First-principles data

We ran RPBE//rev-vdW-DF2 on the reaction MoCl4(g) + 2 H2O(g) → Mo(s) + O2(g) + 4 HCl(g) (remark: this method missed its lab check, putting depositions too far uphill) and found that its electronic contribution to the reaction energy is 5.41 eV, its thermodynamic driving force as ΔG of reaction at 200 °C, each gas at 1 bar is 3.97 eV, its thermodynamic driving force as ΔG of reaction at 300 °C, each gas at 1 bar is 3.74 eV and its thermodynamic driving force as ΔG of reaction at 400 °C, each gas at 1 bar is 3.51 eV. We ran optB88-vdW//rev-vdW-DF2 on the reaction Rh(CH2CHCH2)(CO)2(g) + 21/2 H2O2(g) → Rh(s) + 5 CO2(g) + 13 H2O(g) (remark: this method missed its lab check, putting depositions too far uphill) and found that its electronic contribution to the reaction energy is -33.73 eV, its thermodynamic driving force as ΔG of reaction at 200 °C, each gas at 1 bar is -37.76 eV, its thermodynamic driving force as ΔG of reaction at 300 °C, each gas at 1 bar is -38.57 eV and its thermodynamic driving force as ΔG of reaction at 400 °C, each gas at 1 bar is -39.35 eV. When the reaction Ru(CH3)Cp(CO)2(g) + 1/3 CH3OH(g) + 37/6 O2(g) → Ru(s) + 19/3 CO2(g) + 2 CO(g) + 14/3 H2(g) is calculated with RPBE//rev-vdW-DF2 (remark: this method missed its lab check, putting depositions too far uphill), the electronic contribution to the reaction energy is -22.56 eV, the thermodynamic driving force as ΔG of reaction at 200 °C, each gas at 1 bar is -26.36 eV, the thermodynamic driving force as ΔG of reaction at 300 °C, each gas at 1 bar is -27.00 eV and the thermodynamic driving force as ΔG of reaction at 400 °C, each gas at 1 bar is -27.64 eV.